We ran PBEsol on r2SCAN geometries on gold on the molybdenum site in cubic Mo₃Si (trimolybdenum silicide) (#223) (remark: not checked against measurements) and found that its solution energy of Au relative to bulk Au and bulk Mo is 2.76 eV.

When tin on the molybdenum site in hexagonal MoP (molybdenum phosphide) (#187) is calculated with DFT-r2SCAN (remark: not checked against measurements), the solution energy of Sn relative to bulk Sn and bulk Mo is 4.99 eV.

We ran r2SCAN on r2SCAN+rVV10 geometries on one Kr atom in hydrogenated amorphous silicon, with 10% H (modelled as H12Si108) (at one cell's lowest site, centred 2.48 Å from the nearest atom of the undisturbed glass, closest contact Kr to H 2.69 Å) (remark: not checked against measurements; a learned potential made the glass) and found that its dissolution energy (referenced to the free gas, negative if favorable) is 0.17 eV.

When ruthenium on the aluminum site in cubic AuAl₂ (purple plague) (#225) (chemical-potential range limited by precipitation of the pure elements or by vacancies forming spontaneously, without other compounds as competing phases) is calculated with RPBE on r2SCAN geometries (remark: not checked against measurements), the heat of solution of bulk ruthenium at the Au-rich limit is 1.38 eV and the heat of solution of bulk ruthenium at the Al-rich limit is 2.00 eV.